Compound	System	Theory	Remark	ΔE_des of the gaseous product [eV]
H-terminated Si(111) with one H per top-layer Si atom	etch step (*Si)SiCl3 + Cl(g) → *Si• + SiCl4(g) (Cl• breaking the last Si-Si back bond; once the site has reacted with 2 HCl), 1.15 nm² cell	r²SCAN+rVV10	not checked against measurements; the path was followed in a higher electronic state	0.32
hydroxylated monoclinic HfO2(-111), OH_t = 2.3 nm⁻² and OH_br = 2.3 nm⁻² (t = terminal, br = bridging)	etch step *Hf + *OH + HF(g) → *Hf-F + H2O(g) (HF turning OH into H2O), 1.31 nm² cell	HSE06-D3(BJ)//r²SCAN+rVV10	not checked against measurements; a better way to the gas may need less	1.10